Calculated properties

SiH2(NHtBu)2 adsorbed on fluorinated monoclinic HfO2(-111), with 18.3 F per nm², coverage 0.76 per nm², intact / r2SCAN+rVV10 (remark: the surface is metastable, as it has a lower form; a bond of the surface opens) / shortest bond from adsorbate H to surface Hf: 2.08 angstrom / largest change in Si-H bond length on adsorption: 0.081 angstrom / largest change in Si-N bond length on adsorption: -0.037 angstrom / largest change in C-N bond length on adsorption: 0.020 angstrom